formula & symmetry & system & functional & electron work function [eV] \\
\hline
CdSnS2 & P4/mmm & (110) surface, 8.4 Å film & PBE+D3(BJ) & 4.0 \\
Nb & - & (110) surface slab, ca. 12 Å thick, outermost niobium exchanged for silver & DFT (PBE) & 4.1 \\
RuPt$_4$ & - & (001) surface slab, slab thickness ca. 14 Å, Miller indices {110} in the underlying cubic lattice, Ni substitution at the outermost Pt positions & DFT (PBEsol) & 4.6 \\
Cu$_3$Sn & - & (0001) surface slab, ca. 9 Å thick, outermost tin exchanged for rhodium & DFT-LDA & 5.1 \\
HfC & - & (001) surface slab, film thickness ~12 Å & r2SCAN meta-GGA & 4.2 \\
orthorhombic ZrRuP & - & (001) surface plane, 3.6 Å thin film & DFT (PBE) & 2.9 \\
VTaC$_2$ & R$\bar{3}$m, #166 & (10$\bar{1}$0) surface plane, 4.4 Å thin film & DFT-LDA & 4.7 \\
Mg$_3$Au & P6$_3$/mmc, #194 & (0001) surface plane, 17.0 Å thin film & DFT (PBEsol) & 3.3 \\